Computed values

crystal	symmetry	functional	result
Ti4RuIrSi4	C2/m	PBEsol	formation enthalpy -0.83 eV/atom
Ba2GaAl	R3m	LDA	C44 1.70 GPa; Poisson's ratio (Hill) 0.344